Simulation summary

| crystal | space group | case | functional | remark | density of states within about 0.2 eV of the Fermi level [states/eV per atom] |
|---|---|---|---|---|---|
| AgCuIn4 | I422 | (100) surface, 6.8 Å film | GGA-PBEsol | doubtful | 0.414 |
| rock-salt hafnium carbide | Fm-3m | (001) facet, 13.9 Å film | GGA-PBEsol | - | 0.148 |